Calculated properties

PtSr₂I(010) (space group P2₁/m, No. 11), 8.9 Å film by hybrid DFT (HSE06) -> computed energy gap 0.0 eV
cubic double perovskite TaAlSr₂O₆, Gd at the Ta position (GdTa), 1 in 4 by DFT (r2SCAN) (remark: doubtful: it includes the strain energy of another functional's geometry) -> substitutional energy 6.0 eV